Simulation summary

## rhodium monoarsenide (Pnma, no. 62), uniaxial strain ε = -0.8% along [001]
PET-OMAD-S (machine-learned potential) results
energy relative to the unstrained cell: 0.432 meV/atom
uniaxial stress, positive in tension: -1.107 GPa

## Ba4CaTe5 (R-3m, no. 166), under biaxial strain of +1.5% in the (0001) plane
PET-OMat-S (machine-learned potential) results
energy relative to the unstrained cell: 2.642 meV/atom
mean in-plane stress, positive in tension: 0.663 GPa